formula & space group & system & method & surface energy [J/m^2] \\
\hline
Mo3N2 & P63/mmc & (10-10) surface & r2SCAN & 2.7 \\